compound	space group	case	method	remark	result
PtAu₂Cu₃	C2/m, #12	neutral Cu on the Pt site, vs. pure elements, 36 atoms/cell	r2SCAN+D3(BJ)-ATM	doubtful: it includes the strain energy of another functional's geometry	formation energy E_f 0.46 eV
Rb₂WClI₄Br	I4mm, #107	-	r2SCAN	doubtful: the cell and its end members may not have kept one structure	mixing enthalpy with respect to I4mm Rb₂WClBr₅ and I4mm Rb₂WClI₅ -7.533 meV per atom
La2NiPtO6	C2/m	neutral H interstitial, 30-atom cell	PBEsol	not the ground state	net spin magnetization integrated over the cell 5 Bohr magnetons; highest spin moment of any atom 1.301 Bohr magnetons
In₃Se₂S₂	C2/m, #12	-	r2SCAN+D3(BJ)-ATM	-	cell volume per atom 23.6 Å³ per atom